BiSbSeTe₂, neutral Te-site vacancy (next to 1 Bi and 2 Sb) in a sheet, 20-atom cell | PBEsol | thickness d from the bottommost to the topmost atom: 7.068 Å | avg. 1NN radial relaxation around the defect (+ outward, − inward): -0.083 Å | largest displacement magnitude among host-lattice atoms: 0.182 Å
BiSb3SeTe5, neutral Sb vacancy (site 2 of 3) in a sheet, 20-atom cell | PBEsol | thickness d from the bottommost to the topmost atom: 7.460 Å | avg. 1NN radial relaxation around the defect (+ outward, − inward): -0.033 Å | largest displacement magnitude among host-lattice atoms: 1.456 Å
Bi₂Sb₂SeTe₅, neutral Te-on-Bi antisite defect (next to 1 Se and 5 Te) in a sheet, 20-atom cell | PBEsol | thickness d from the bottommost to the topmost atom: 7.405 Å | avg. 1NN radial relaxation around the defect (+ outward, − inward): 0.074 Å | largest displacement magnitude among host-lattice atoms: 0.543 Å
MoWSe₄, neutral Mo-site vacancy in a sheet, 36-atom cell | PBEsol | thickness d from the bottommost to the topmost atom: 3.361 Å | avg. 1NN radial relaxation around the defect (+ outward, − inward): -0.037 Å | largest displacement magnitude among host-lattice atoms: 0.056 Å
MoSeTe, neutral Se-on-Mo antisite defect in a sheet, 36-atom cell | PBE | thickness d from the bottommost to the topmost atom: 3.695 Å | avg. 1NN radial relaxation around the defect (+ outward, − inward): 0.156 Å | largest displacement magnitude among host-lattice atoms: 0.343 Å
BaBrI, neutral I vacancy in a sheet, 36-atom cell | PBEsol | thickness d from the bottommost to the topmost atom: 3.659 Å | avg. 1NN radial relaxation around the defect (+ outward, − inward): 0.087 Å | largest displacement magnitude among host-lattice atoms: 0.346 Å
hafnium diselenide, Br atom occupying a Se lattice site in a sheet, 12.5% Br | PBEsol | thickness d from the bottommost to the topmost atom: 3.313 Å | ⟨d_NN⟩ (dopant site, 3-fold coordination): 2.769 Å | areal strain based on area per atom: -1.507 %
Ga₈Se₇S, neutral Se-site vacancy (site 1 of 3) in a sheet, 32-atom cell | PBEsol | thickness d from the bottommost to the topmost atom: 4.971 Å | avg. 1NN radial relaxation around the defect (+ outward, − inward): -0.133 Å | largest displacement magnitude among host-lattice atoms: 0.524 Å